Simulation summary

hydroxylated anatase TiO2(001), with 4.7 terminal OH per nm², surface Ti atom (bonded to 5 O, and to O of the adsorbate; 1.6 Å below the adsorbate-free surface's top heavy atom; Ti-O 1.85 to 2.04 Å, Ti-adsorbate O 2.01 Å) beside the adsorbed product of the step OH* + MeSO3H → O3SMe* + H2O, coverage 0.78 per nm² / r2SCAN ΔSCF on r2SCAN+rVV10 geometries (remark: its lab check passed, but had no case like this; the real surface's full reconstruction is left out; its calibration, in a metal, may not carry over; the product may have lower forms; less sure for a transition metal in a compound) / core-level Ti 2p3/2 binding energy (from the vacuum level of the adsorbate-free surface, calibrated to one measured line): 463.64 eV